Calculated properties

| compound | symmetry | case | theory | median heat-carrier speed in the most thermally conductive direction [km s⁻¹] | median phonon scattering time for heat-carrying modes in the direction of best heat conduction [ps] |
|---|---|---|---|---|---|
| CsNdCdTe3 | Cmcm | at 300 K | r²SCAN+rVV10 | 1.2 | 12 |